ωB97X-D3(BJ) predicts that the addition VOCl3(g) + HCl(g) → V(OH)Cl4(g) has a Hirshfeld charge on the V in the first reactant of 0.45 e, a H-Cl distance (reacting bond in the second reactant) of 1.28 Å and a H-Cl Mayer bond order (reacting bond in the second reactant) of 0.99.